trigonal In3As2 in P-3m1, No. 164 by PBEsol (remark: doubtful: the cell is unstable against strain in DFT) => elastic constant C11 52.40 GPa, elastic constant C12 77.75 GPa, elastic constant C13 35.74 GPa, elastic constant C33 40.43 GPa, elastic constant C44 27.98 GPa
trigonal Pd9Cd2In in P-3m1, No. 164 by HSE12 => volume 16 Å³ per atom
tetragonal La5YAu4Cd2 in I4mm, No. 107, on the lattice of La5YAu4Zn2 by r2SCAN => density of states within about 0.4 eV of the Fermi level 0.830 states/eV per atom
orthorhombic Ga5AlAs6 in C222, No. 21 by PBEsol => lowest optical phonon at the zone centre (negative if imaginary) 71.36 cm⁻¹
PdPt2Bi2 in R-3m by PET-OMat-S (machine-learned potential) => lowest optical phonon at the zone centre (negative if imaginary) 70.13 cm⁻¹
tetragonal ordered Ag2S0.5Se0.5 in P4mm, No. 99 by SCAN+rVV10 => electron effective mass 0.18 electron masses
tetragonal NaCuC2 in P4/mmm, No. 123 by HISS+SOC => lowest optical phonon at the zone centre (negative if imaginary) 104.7 cm⁻¹
ZrGeO4 in I41/a by HSE06 => calculated smallest direct gap 5.951 eV
monoclinic TCNE (C6N4) in P21/c, No. 14, at 1.5 GPa by PET-OMat-S+D3(BJ) (machine-learned potential) (remark: without LO-TO splitting) => highest zone-center phonon 2291 cm⁻¹
SrPdO3 in C2/m, +1% biaxial strain in the (010) plane by r2SCAN => lattice constant a 9.771 Å, lattice constant b 5.398 Å, lattice constant c 5.388 Å, density 5.841 g/cm³, mean distance to the nearest neighbour 2.117 Å, shortest distance from Pd to its first shell of neighbours 1.998 Å
tetragonal TiVSi in P4/nmm, No. 129, +1% uniaxial strain along [100] by HSE06 => density of states within about 0.2 eV of the Fermi level 0.411 states/eV per atom, energy relative to the unstrained cell -0.433 meV/atom, uniaxial stress, positive in tension -1.119 GPa
rhombohedral In5N3P2 in R-3m, No. 166 by PBEsol => bulk modulus 123 GPa
tetragonal TiSnO4 in I41md, No. 109 by PBEsol => volume 11 Å³ per atom
hexagonal LaTi3 in P-6m2, No. 187 by SevenNet-l3i5 (machine-learned potential) => volume 22 Å³ per atom
Ta2MoNi in P4/mmm by PBEsol => bulk modulus 231 GPa
orthorhombic BeZn2S3 in Imm2, No. 44, at 9 GPa by PBEsol => volume 16 Å³ per atom